At the r²SCAN+rVV10 level, the reaction [C4H4N]* + Hf(NMe2)4 → NMe2* + [C4H4N]Hf(NMe2)3* (Hf(NMe2)4 = tetrakis(dimethylamido)hafnium) at a full inhibitor layer of pyrrole (bound by pyrrole → C4H4N* + ½ H2; 4.0 per nm²), less one molecule per cell, on Cu (111), bare (A = 1.48 nm² per cell) shows a partial charge of the reacting Cu atom at the transition state from Bader analysis of 0.21 e and a partial charge of the reacting Hf atom at the transition state from Bader analysis of 2.46 e.